Calculated properties

| Compound | Space group | Method | Theoretical minimum direct band gap [eV] |
|---|---|---|---|
| triclinic ZnP5S3 | P-1, triclinic | HSE06 hybrid DFT | 1.70 |
| CaCN2 | P63/mmc | DFT (PBEsol) | 3.49 |